We ran PET-OMat-S (machine-learned potential) on tetragonal ordered LaMg₀.₅Cd₀.₅ in P4/mmm, #123 and found that its bulk modulus is 37 GPa.

We ran HSE06 on tetragonal ordered Sc₂Hf₀.₅Zr₀.₅In in I4/mmm, #139 and found that its bulk modulus is 77 GPa.

When trigonal intermetallic Hg₂Zn in P3̄m1, #164 is calculated with r²SCAN (remark: doubtful: it relaxed to a cell whose proportions differ from the given one's by over 8%), the bulk modulus is 38 GPa.

When orthorhombic intermetallic V₂NiPt₂Pd in Pmm2, #25 is calculated with PBEsol, the bulk modulus is 253 GPa.

When cubic NaKTe (sodium potassium telluride) in F4̄3m, #216 is calculated with PET-MAD-S 1.6 (machine-learned potential), the bulk modulus is 17 GPa.

When monoclinic TaW₂VP₄ (tantalum tungsten vanadium phosphide) in C2, #5 is calculated with PBEsol, the bulk modulus is 229 GPa.

When rhombohedral In₄BAs₅ in R3m, #160 is calculated with PBEsol, the bulk modulus is 61 GPa.

When PtGe2 in Fm-3m is calculated with HSE03, the bulk modulus is 129 GPa.

We ran PBEsol on tetragonal intermetallic Ga₄Pb in I4/m, #87 and found that its bulk modulus is 54 GPa.

When tetragonal intermetallic MoRhAl in I4mm, #107 is calculated with HSE06, the bulk modulus is 237 GPa.

When trigonal In₂AlP₂As in P3m1, #156 is calculated with PBEsol, the bulk modulus is 68 GPa.

When tetragonal ordered Sr₂.₅Ca₀.₅MgAg₂ in I4/mmm, #139 is calculated with PBEsol, the bulk modulus is 28 GPa.

When trigonal MoTaNbC₃ (molybdenum tantalum niobium carbide) in P3̄m1, #164 is calculated with HSE06, the bulk modulus is 350 GPa.

When tetragonal intermetallic Y₄ScAl₅ in P4/mmm, #123 is calculated with PET-OMat-S (machine-learned potential), the bulk modulus is 66 GPa.

We ran PBEsol on tetragonal Hf₂Zr₂C (hafnium zirconium carbide) in P4/mmm, #123 and found that its bulk modulus is 142 GPa.

We ran PBEsol on tetragonal SrMgSi₃ (strontium magnesium silicide) in I4̄m2, #119 and found that its bulk modulus is 57 GPa.